First-principles data

Formula, System, Theory, Remark, m*_opt (holes) [m_0], ωp (unscreened) [eV]
ZnTe (space group F-43m) doped with Sb to 1.1×10²¹ cm⁻³ (6.25% substitution of Te), "periodically repeated neutral impurity, at the pure host's r2SCAN+rVV10 lattice constants, SOC not included", TASK on r2SCAN geometries, "the same calculation in HSE06 missed its lab check; the mass is rough, as the band is strongly mixed", 0.525, 1.71
cubic diamond (Fd-3m) with 0.781% substitution of C by B (dopant density 1.4×10²¹ cm⁻³), "periodically doped with neutral impurities, r2SCAN cell parameters from before doping, excluding SOC", TASK on r2SCAN geometries, the same calculation in HSE06 missed its lab check, 0.457, 2.04
AlSb (F-43m) with Mg on 6.25% of the Al sites (1.1×10²¹ cm⁻³), "periodic array of neutral dopants, at the undoped r2SCAN+rVV10 lattice, no spin-orbit coupling", HSE06 on r2SCAN geometries, this method missed its lab check, 0.457, 1.80
BAs (F-43m) with Si on 1.56% of the As sites (5.7×10²⁰ cm⁻³), "periodic array of neutral dopants, at the undoped r2SCAN lattice, no spin-orbit coupling", r2SCAN, the same calculation in HSE06 missed its lab check, 0.334, 1.54
BAs (space group F-43m) doped with Ge to 1.1×10²¹ cm⁻³ (3.12% substitution of As), "periodically doped with neutral impurities, r2SCAN cell parameters from before doping, excluding SOC", LAK on r2SCAN geometries, the same calculation in HSE06 missed its lab check, 0.363, 2.08
AlAs (F-43m) with Zn on 3.12% of the Al sites (6.8×10²⁰ cm⁻³), "periodic array of neutral dopants, at the undoped r2SCAN lattice, no spin-orbit coupling", r2SCAN, the same calculation in HSE06 missed its lab check, 0.555, 1.30
BAs (space group F-43m) doped with Si to 1.1×10²¹ cm⁻³ (3.12% substitution of As), "periodically doped with neutral impurities, r2SCAN cell parameters from before doping, excluding SOC", HSE06 on r2SCAN geometries, this method missed its lab check, 0.355, 2.11
AlSb (space group F-43m) doped with C to 1.1×10²¹ cm⁻³ (6.25% substitution of Sb), "periodically repeated neutral impurity, at the pure host's r2SCAN+rVV10 lattice constants, SOC not included", TASK on r2SCAN geometries, the same calculation in HSE06 missed its lab check, 0.439, 1.83
Si3Ge (P-4m2) doped with indium to 3.8×10²⁰ cm⁻³ (3.12% of the germanium sites), "neutral dopants arranged periodically in an ordered alloy, fixed undoped r2SCAN cell, without spin-orbit interaction", r2SCAN, the same calculation in HSE06 missed its lab check, 0.348, 1.22
ZnTe (space group F-43m) doped with 2.8×10²⁰ cm⁻³ N occupying 1.56% of the Te sublattice, "periodically repeated neutral impurity, at the pure host's r2SCAN+rVV10 lattice constants, SOC not included", LAK on r2SCAN geometries, the same calculation in HSE06 missed its lab check, 0.536, 0.846
2H-MoTe2 (P63/mmc) substitutionally doped with tantalum to 2.6×10²⁰ cm⁻³ (2% of the molybdenum sites), "layered bulk crystal, periodic neutral dopants, pristine r2SCAN+rVV10 cell, no SOC", LAK on r2SCAN+rVV10 geometries, the same calculation in HSE06 missed its lab check; the sampled k-points may miss some valleys, 1.21, 0.544
AlAs (space group F-43m) doped with Si to 1.4×10²¹ cm⁻³ (6.25% substitution of As), "periodically doped with neutral impurities, r2SCAN cell parameters from before doping, excluding SOC", HSE06 on r2SCAN geometries, "this method missed its lab check; the mass is rough, as the band is strongly mixed", 0.533, 1.88